{"formula": "amorphous-phase In2O3", "case": "O atom (bonded to 3 In; 2.69 Å from the defect) at an O vacancy holding two H (charge +2; as one H on metal and a hydroxyl; the missing O was bonded to 4 In; nearest metals In at 2.0 Å, In at 2.3 Å, In at 2.4 Å, In at 2.9 Å and In at 4.0 Å)", "xc": "r2SCAN", "remark": "not checked against measurements; a learned potential made the glass; without the cell's charged background, about 0.2 eV higher per unit of positive charge; with the core hole its sign may differ", "O 1s BE shift (initial state only) vs. mean O BE of the defect-free film [eV]": -0.16, "change in the atom's initial-state O 1s binding energy on introducing the defect [eV]": 0.47}
{"formula": "amorphous indium-gallium oxide (3:1 In:Ga)", "case": "O atom (bonded to 4 In; 3.38 Å from the defect) at an O vacancy holding one H (charge +1; as H on metal; the missing O was bonded to 3 In and 1 Ga; nearest metals Ga at 1.8 Å, In at 2.2 Å, In at 2.3 Å, In at 2.8 Å and Ga at 3.4 Å)", "xc": "r2SCAN", "remark": "not checked against measurements; a learned potential made the glass; without the cell's charged background, about 0.2 eV higher per unit of positive charge; with the core hole its sign may differ", "O 1s BE shift (initial state only) vs. mean O BE of the defect-free film [eV]": 0.19, "change in the atom's initial-state O 1s binding energy on introducing the defect [eV]": 0.03}